DFT results

[HSE06] CuInSnSe4 (I-4): calculated minimum vertical gap between the valence and conduction bands = 1.43 eV, calculated E_g (with SOC) = 1.33 eV, crystallographic density D_x = 5.30 g/cm^3, energy above the convex hull of competing phases = 5 meV per atom; vs expt.: CuInSnSe4 (tetragonal): band gap 0.71 eV, density 5.58 g/cm³ (calculated from X-ray cell)
[r2SCAN+rVV10] Sn8MnMg7Cu16Te32 (I-42m) (remark: the magnetic order is undecided): maximum local magnetic moment = 4.33 μB, magnetisation μ_0M = 0.03 T, E(lowest non-FM order) − E(FM) = -1 meV per magnetic atom
[the study of doping limits (r2SCAN, against HSE06's band edges)] ZnCu2SiTe2S2 (Fmm2): p-type Fermi level limit above E_v = -0.37 eV, CBM energy minus n-type Fermi-level pinning energy = 0.84 eV
[r2SCAN] AlCoFe14 (Cmmm): magnetic moment per atom = 2.4 μ_B/atom
[r2SCAN] TaNi (R-3m): formation energy of the most stable exchange antisite pair = -0.53 eV
[r2SCAN] NbGa26As27 (F-43m): formation energy per atom = -0.4 eV atom⁻¹
[r2SCAN+rVV10] In3NaAs2Se2 (100) surface (P-4m2) (remark: may be polar): γ_surf = 0.6 J/m^2
[r2SCAN+rVV10] Sc2Te5O13 (P-1): K_0 = 55 GPa
[r2SCAN] aluminium niobate (Pbcn): crystallographic density D_x = 5.07 g/cm^3, energy above the convex hull of competing phases = 17 meV per atom, cohesive energy E_c = 6.64 eV atom⁻¹
[r2SCAN] ZrLi2TeO6 (R3): crystallographic density D_x = 5.11 g/cm^3, energy above the convex hull of competing phases = -3 meV per atom, cohesive energy E_c = 5.11 eV atom⁻¹
[DD-r2SCANH] Ti8O13 (R-3): energy by which the lowest direct gap exceeds the band gap with the DD-r2SCANH functional = 0.12 eV
[r2SCAN] VIr3Cs12F28 (211) surface (Immm) (remark: may be polar): γ_surf = 0.2 J/m^2